Calculated properties

Q: What does rev-vdW-DF2//r²SCAN+rVV10 give for the reaction Sn-O-H* + Ti(OMe)4 → Sn-O-Ti(OMe)3* + MeOH (next cycle's ligand exchange; following O-H* + SnCl4 → O-SnCl3* + HCl and then O-SnCl3* + H2O → O-SnCl2(OH)* + HCl and then O-SnCl2(OH)* + H2O → O-SnCl(OH)2* + HCl and then O-SnCl(OH)2* + H2O → O-Sn(OH)3* + HCl; the grafted Sn is bonded to one O and one OH of the surface) on α-cristobalite SiO2(101) with 4.9 single silanols per nm² (1.63 nm² cell) (remark: r2SCAN+rVV10 missed its lab check on barriers; a lower path may exist; other bonds change too; the starting surface has a lower form)?
A: The activation energy Ea measured from the adsorbed state is 0.74 eV, the saddle-point energy relative to the reactant asymptote is -1.07 eV, the Ea,rev (from adsorbed products) is 0.24 eV and the overall barrier height including desorption, max(Ej − Ei) over all states i and later states j is 1.49 eV.